Computed values

| Compound | Symmetry | Case | Theory | Remark | Highest phonon wavenumber at q = 0 (without LO–TO splitting) [cm⁻¹] |
|---|---|---|---|---|---|
| hafnium zirconium nitride (Hf₂ZrN) | Immm | - | PBEsol | without LO-TO splitting | 571 |
| BaAu₂SiS₃Se | P1 | - | PBEsol | without LO-TO splitting | 493 |
| YGa | Cmcm | on the lattice of YSi | HSE06 | without LO-TO splitting | 241 |
| Ba2Te2SeS | P1 | -1.2% biaxial strain in the (001) plane | PET-OMat-S (machine-learned potential) | without LO-TO splitting | 290 |
| intermetallic NiAgIn₄ | P4/mmm | at 3 GPa | PBEsol | without LO-TO splitting | 205 |
| intermetallic WCo₂Ni | P4/mmm | - | HSE06 | without LO-TO splitting | 262 |
| Sc₂O₂ClBr | P4mm | - | PBEsol | without LO-TO splitting | 608 |
| intermetallic Ta₂NbRu | P4/mmm | -1.5% biaxial strain in the (100) plane | r2SCAN | without LO-TO splitting | 263 |
| alpha-tungsten trioxide | P4/nmm | - | optB88-vdW | without LO-TO splitting | 1001 |
| cubic BaFeO₃ | Pm3̄m | - | r2SCAN | without LO-TO splitting | 448 |
| Cd3Zn3S2Se4 | P3m1 | +1.6% uniaxial strain along [1-100], other dimensions held | PET-OMat-S (machine-learned potential) | without LO-TO splitting | 295 |
| intermetallic Mn₂PtNi₉ | P3̄m1 | - | r2SCAN | without LO-TO splitting | 278 |
| zirconium cobalt phosphide (ZrCo₂P₂) | P3̄m1 | +3% uniaxial strain along [11-20] | MACE-MPA-0 (machine-learned potential) | without LO-TO splitting | 372 |
| gallium aluminum nitride (Ga₄Al₃N₇) | R3m | - | PBEsol | without LO-TO splitting | 812 |
| ordered Sn₀.₂₅Si₀.₁₂₅Ge₀.₆₂₅ | Cm | +1% biaxial strain in the (001) plane | GFN1-xTB (tight binding) | without LO-TO splitting | 338 |
| BaNbBiO6 | P312 | - | PET-MAD-S 1.6+D3(BJ) (machine-learned potential) | without LO-TO splitting | 691 |
| B2 CoFe | Pm-3m | -1.2% biaxial strain in the (110) plane | MACE-MPA-0 (machine-learned potential) | without LO-TO splitting | 237 |
| CsRbK₂ZnAs₂ | R3m | - | MACE-MPA-0 (machine-learned potential) | without LO-TO splitting | 298 |
| WAu | Cmme | on the lattice of NbAu | HSE06 | without LO-TO splitting | 171 |
| Al5N2PAs2 | R3m | at 2 GPa | r2SCAN | without LO-TO splitting | 732 |
| intermetallic PdNiIn | P4/nmm | - | r2SCAN | without LO-TO splitting | 222 |
| lanthanum rhodium germanide (La₂Rh₃Ge) | R3̄m | -3% biaxial strain in the (0001) plane | HSE06 | without LO-TO splitting | 268 |
| ordered Hg₀.₂Zn₀.₈S | I4̄ | - | r2SCAN | without LO-TO splitting | 326 |
| calcium zinc oxide (Ca₂ZnO₃) | Immm | - | r2SCAN | without LO-TO splitting | 698 |
| rubidium potassium sulfide (RbKS₅) | Cm | at 4.5 GPa | r2SCAN | without LO-TO splitting | 502 |
| Ga₂Al₂PAs₃ | Cm | - | r2SCAN | without LO-TO splitting | 409 |
| niobium ruthenium silicide (NbRu₃Si₄) | R3 | on the lattice of NbCo3Si4 | MACE-MPA-0 (machine-learned potential) | without LO-TO splitting | 498 |
| magnesium cadmium mercury selenide (Mg₃Cd₂HgSe₆) | P3m1 | - | r2SCAN | without LO-TO splitting | 314 |
| Sn₇S₂Se₂Te₃ | C2/m | on the lattice of Pb7S2Se2Te3 | PET-OMAD-S (machine-learned potential) | without LO-TO splitting | 158 |
| gold bismuth oxide (AuBiO₂) | C2/m | - | PBEsol | without LO-TO splitting | 645 |
| scandium monosulfide | P6₃/mmc | - | r2SCAN | without LO-TO splitting | 313 |
| IrAg7 | Fm-3m | - | HSE06 | without LO-TO splitting | 179 |